DFT results

## CaNi4Sn12 in Im-3, No. 204
r²SCAN results
plasma frequency ωp: 3.45 eV
root-mean-square Fermi velocity: 4.94 ×10⁵ m/s
ρλ: 22.2 ×10⁻¹⁶ Ω m²

## Na2Cr2TiTe6 in C2/m, No. 12
r2SCAN+rVV10 results
plasma frequency ωp: 0.54 eV
root-mean-square Fermi velocity: 1.93 ×10⁵ m/s
ρλ: 444 ×10⁻¹⁶ Ω m²
minimum unscreened plasma frequency: 0.08 eV
ωp,max: 0.67 eV
resistivity scaling figure of merit ρλ for the best axis: 300 ×10⁻¹⁶ Ω m²

## La8Ag2In in C2/m, No. 12
r²SCAN results
plasma frequency ωp: 2.50 eV
root-mean-square Fermi velocity: 2.65 ×10⁵ m/s
ρλ: 22.8 ×10⁻¹⁶ Ω m²
minimum unscreened plasma frequency: 2.13 eV
ωp,max: 2.74 eV
resistivity scaling figure of merit ρλ for the best axis: 18.9 ×10⁻¹⁶ Ω m²

## Ca3RhC4 in C2/m
r²SCAN results
plasma frequency ωp: 2.47 eV
root-mean-square Fermi velocity: 4.40 ×10⁵ m/s
ρλ: 37.0 ×10⁻¹⁶ Ω m²
minimum unscreened plasma frequency: 2.13 eV
ωp,max: 2.68 eV
resistivity scaling figure of merit ρλ for the best axis: 32.0 ×10⁻¹⁶ Ω m²

## δ2-molybdenum mononitride
r²SCAN results
plasma frequency ωp: 8.29 eV
root-mean-square Fermi velocity: 7.66 ×10⁵ m/s
ρλ: 5.68 ×10⁻¹⁶ Ω m²
minimum unscreened plasma frequency: 6.84 eV
ωp,max: 8.93 eV
resistivity scaling figure of merit ρλ for the best axis: 4.89 ×10⁻¹⁶ Ω m²

## YPdPtAl in P-3m1, No. 164
r²SCAN results
plasma frequency ωp: 4.74 eV
root-mean-square Fermi velocity: 5.59 ×10⁵ m/s
ρλ: 13.5 ×10⁻¹⁶ Ω m²
minimum unscreened plasma frequency: 3.59 eV
ωp,max: 5.21 eV
resistivity scaling figure of merit ρλ for the best axis: 11.6 ×10⁻¹⁶ Ω m²

## Ni2Pd3Pt in C2/m
r²SCAN results
plasma frequency ωp: 5.00 eV
root-mean-square Fermi velocity: 4.12 ×10⁵ m/s
ρλ: 10.2 ×10⁻¹⁶ Ω m²
minimum unscreened plasma frequency: 4.55 eV
ωp,max: 5.29 eV
resistivity scaling figure of merit ρλ for the best axis: 8.95 ×10⁻¹⁶ Ω m²

## Pt6InSb in P4/mmm, No. 123
r²SCAN results
plasma frequency ωp: 2.37 eV
root-mean-square Fermi velocity: 3.20 ×10⁵ m/s
ρλ: 29.3 ×10⁻¹⁶ Ω m²
minimum unscreened plasma frequency: 2.32 eV
ωp,max: 2.40 eV
resistivity scaling figure of merit ρλ for the best axis: 29.2 ×10⁻¹⁶ Ω m²

## Sc3Pt2Ga3 in P-62m, No. 189
r²SCAN results
plasma frequency ωp: 4.17 eV
root-mean-square Fermi velocity: 4.82 ×10⁵ m/s
ρλ: 15.0 ×10⁻¹⁶ Ω m²
minimum unscreened plasma frequency: 2.80 eV
ωp,max: 6.05 eV
resistivity scaling figure of merit ρλ for the best axis: 7.68 ×10⁻¹⁶ Ω m²

## Mg14NiCrO16 in P4/mmm, No. 123
r2SCAN+U results
plasma frequency ωp: 1.27 eV
root-mean-square Fermi velocity: 4.45 ×10⁵ m/s
ρλ: 136 ×10⁻¹⁶ Ω m²
minimum unscreened plasma frequency: 0.03 eV
ωp,max: 2.20 eV
resistivity scaling figure of merit ρλ for the best axis: 45.4 ×10⁻¹⁶ Ω m²

## Zr4Rh in Cc, No. 9
r²SCAN results
plasma frequency ωp: 2.52 eV
root-mean-square Fermi velocity: 2.34 ×10⁵ m/s
ρλ: 19.6 ×10⁻¹⁶ Ω m²
minimum unscreened plasma frequency: 2.14 eV
ωp,max: 2.89 eV
resistivity scaling figure of merit ρλ for the best axis: 15.7 ×10⁻¹⁶ Ω m²

## Ti4Al2CN in P-3m1, No. 164
r²SCAN results
plasma frequency ωp: 3.21 eV
root-mean-square Fermi velocity: 3.12 ×10⁵ m/s
ρλ: 17.0 ×10⁻¹⁶ Ω m²
minimum unscreened plasma frequency: 2.38 eV
ωp,max: 3.56 eV
resistivity scaling figure of merit ρλ for the best axis: 15.1 ×10⁻¹⁶ Ω m²

## La4Ir4Ge3 in C2/c, No. 15
r²SCAN results
plasma frequency ωp: 1.77 eV
root-mean-square Fermi velocity: 2.94 ×10⁵ m/s
ρλ: 49.4 ×10⁻¹⁶ Ω m²
minimum unscreened plasma frequency: 1.70 eV
ωp,max: 1.91 eV
resistivity scaling figure of merit ρλ for the best axis: 45.4 ×10⁻¹⁶ Ω m²

## Ca2Pt4Ga3Si in P-4m2, No. 115
r²SCAN results
plasma frequency ωp: 4.03 eV
root-mean-square Fermi velocity: 5.12 ×10⁵ m/s
ρλ: 16.3 ×10⁻¹⁶ Ω m²
minimum unscreened plasma frequency: 2.89 eV
ωp,max: 4.49 eV
resistivity scaling figure of merit ρλ for the best axis: 13.1 ×10⁻¹⁶ Ω m²

## ZrNbSe4 in C2/m, No. 12
r2SCAN+rVV10 results
plasma frequency ωp: 3.24 eV
root-mean-square Fermi velocity: 4.88 ×10⁵ m/s
ρλ: 23.5 ×10⁻¹⁶ Ω m²
minimum unscreened plasma frequency: 1.21 eV
ωp,max: 4.11 eV
resistivity scaling figure of merit ρλ for the best axis: 15.2 ×10⁻¹⁶ Ω m²

## Hf3ZnGa3 in C2/m
r²SCAN results
plasma frequency ωp: 2.97 eV
root-mean-square Fermi velocity: 3.88 ×10⁵ m/s
ρλ: 23.3 ×10⁻¹⁶ Ω m²
minimum unscreened plasma frequency: 2.47 eV
ωp,max: 3.58 eV
resistivity scaling figure of merit ρλ for the best axis: 16.1 ×10⁻¹⁶ Ω m²

## TbMnB4 in Pbam
r²SCAN results
plasma frequency ωp: 1.68 eV
root-mean-square Fermi velocity: 2.05 ×10⁵ m/s
ρλ: 39.1 ×10⁻¹⁶ Ω m²
minimum unscreened plasma frequency: 1.36 eV
ωp,max: 1.88 eV
resistivity scaling figure of merit ρλ for the best axis: 32.7 ×10⁻¹⁶ Ω m²

## BaPd3Ge in Imma, No. 74
r²SCAN results
plasma frequency ωp: 3.38 eV
root-mean-square Fermi velocity: 4.67 ×10⁵ m/s
ρλ: 21.7 ×10⁻¹⁶ Ω m²
minimum unscreened plasma frequency: 3.32 eV
ωp,max: 3.48 eV
resistivity scaling figure of merit ρλ for the best axis: 19.1 ×10⁻¹⁶ Ω m²

## Ca2LaNi in Amm2, No. 38
r²SCAN results
plasma frequency ωp: 3.16 eV
root-mean-square Fermi velocity: 4.02 ×10⁵ m/s
ρλ: 20.9 ×10⁻¹⁶ Ω m²
minimum unscreened plasma frequency: 2.15 eV
ωp,max: 3.74 eV
resistivity scaling figure of merit ρλ for the best axis: 14.4 ×10⁻¹⁶ Ω m²

## Y5As4Te in C2/m, No. 12
r2SCAN+rVV10 results
plasma frequency ωp: 3.30 eV
root-mean-square Fermi velocity: 7.39 ×10⁵ m/s
ρλ: 34.1 ×10⁻¹⁶ Ω m²
minimum unscreened plasma frequency: 3.03 eV
ωp,max: 3.56 eV
resistivity scaling figure of merit ρλ for the best axis: 29.9 ×10⁻¹⁶ Ω m²

## Zr2TiNiIr2Al3 in Amm2, No. 38
r²SCAN results
plasma frequency ωp: 1.81 eV
root-mean-square Fermi velocity: 2.47 ×10⁵ m/s
ρλ: 41.9 ×10⁻¹⁶ Ω m²
minimum unscreened plasma frequency: 0.90 eV
ωp,max: 2.72 eV
resistivity scaling figure of merit ρλ for the best axis: 20.7 ×10⁻¹⁶ Ω m²

## Ni5Ga2Sn in I4/mmm, No. 139
r²SCAN results
plasma frequency ωp: 4.34 eV
root-mean-square Fermi velocity: 4.40 ×10⁵ m/s
ρλ: 12.7 ×10⁻¹⁶ Ω m²
minimum unscreened plasma frequency: 4.15 eV
ωp,max: 4.70 eV
resistivity scaling figure of merit ρλ for the best axis: 12.1 ×10⁻¹⁶ Ω m²

## BaHg4 in I4/mmm
r²SCAN results
plasma frequency ωp: 3.94 eV
root-mean-square Fermi velocity: 6.46 ×10⁵ m/s
ρλ: 22.2 ×10⁻¹⁶ Ω m²
minimum unscreened plasma frequency: 3.58 eV
ωp,max: 4.11 eV
resistivity scaling figure of merit ρλ for the best axis: 20.8 ×10⁻¹⁶ Ω m²

## Ta4Rh5Ga in Pmmm, No. 47
r²SCAN results
plasma frequency ωp: 5.47 eV
root-mean-square Fermi velocity: 5.12 ×10⁵ m/s
ρλ: 9.08 ×10⁻¹⁶ Ω m²
minimum unscreened plasma frequency: 3.00 eV
ωp,max: 6.71 eV
resistivity scaling figure of merit ρλ for the best axis: 6.03 ×10⁻¹⁶ Ω m²

## Ca3Cr3N5 in P-1, No. 2
r²SCAN results
plasma frequency ωp: 0.80 eV
root-mean-square Fermi velocity: 1.23 ×10⁵ m/s
ρλ: 108 ×10⁻¹⁶ Ω m²
minimum unscreened plasma frequency: 0.49 eV
ωp,max: 1.11 eV
resistivity scaling figure of merit ρλ for the best axis: 60.8 ×10⁻¹⁶ Ω m²

## Ca2Cu3Si2 in C2/m, No. 12
r²SCAN results
plasma frequency ωp: 4.03 eV
root-mean-square Fermi velocity: 5.21 ×10⁵ m/s
ρλ: 16.9 ×10⁻¹⁶ Ω m²
minimum unscreened plasma frequency: 3.06 eV
ωp,max: 4.69 eV
resistivity scaling figure of merit ρλ for the best axis: 13.5 ×10⁻¹⁶ Ω m²

## BaMn2Ru4O11 in C2/c, No. 15
r2SCAN+U results
plasma frequency ωp: 1.11 eV
root-mean-square Fermi velocity: 1.37 ×10⁵ m/s
ρλ: 59.9 ×10⁻¹⁶ Ω m²
minimum unscreened plasma frequency: 0.87 eV
ωp,max: 1.31 eV
resistivity scaling figure of merit ρλ for the best axis: 45.9 ×10⁻¹⁶ Ω m²

## ordered BaMg0.5Zn0.5Sb2 in I-4m2, No. 119
r2SCAN+rVV10 results
plasma frequency ωp: 3.20 eV
root-mean-square Fermi velocity: 10.4 ×10⁵ m/s
ρλ: 59.7 ×10⁻¹⁶ Ω m²
minimum unscreened plasma frequency: 0.38 eV
ωp,max: 3.91 eV
resistivity scaling figure of merit ρλ for the best axis: 40.4 ×10⁻¹⁶ Ω m²

## Ti2Au3Zn in P-3m1, No. 164
r²SCAN results
plasma frequency ωp: 2.83 eV
root-mean-square Fermi velocity: 3.05 ×10⁵ m/s
ρλ: 21.3 ×10⁻¹⁶ Ω m²
minimum unscreened plasma frequency: 2.77 eV
ωp,max: 2.95 eV
resistivity scaling figure of merit ρλ for the best axis: 19.6 ×10⁻¹⁶ Ω m²

## Nb5CrRu4 in P4/mmm, No. 123
r²SCAN results
plasma frequency ωp: 4.28 eV
root-mean-square Fermi velocity: 4.72 ×10⁵ m/s
ρλ: 14.0 ×10⁻¹⁶ Ω m²
minimum unscreened plasma frequency: 2.99 eV
ωp,max: 4.80 eV
resistivity scaling figure of merit ρλ for the best axis: 11.3 ×10⁻¹⁶ Ω m²

## WPd2Cu in R3m, No. 160
r²SCAN results
plasma frequency ωp: 5.97 eV
root-mean-square Fermi velocity: 4.91 ×10⁵ m/s
ρλ: 8.57 ×10⁻¹⁶ Ω m²
minimum unscreened plasma frequency: 4.71 eV
ωp,max: 6.51 eV
resistivity scaling figure of merit ρλ for the best axis: 7.07 ×10⁻¹⁶ Ω m²

## Er5NiPb3 in P6_3/mcm, No. 193
r²SCAN results
plasma frequency ωp: 2.38 eV
root-mean-square Fermi velocity: 2.66 ×10⁵ m/s
ρλ: 25.8 ×10⁻¹⁶ Ω m²
minimum unscreened plasma frequency: 1.87 eV
ωp,max: 3.16 eV
resistivity scaling figure of merit ρλ for the best axis: 16.9 ×10⁻¹⁶ Ω m²